1. Zr5Sn4 (space group P63/mcm, hexagonal): r2SCAN+SOC density of states within about 0.4 eV of the Fermi level 0.552 states/eV per atom
2. Sr2Pt3NiAl4 (space group C222): PBEsol density of states within about 0.4 eV of the Fermi level 0.532 states/eV per atom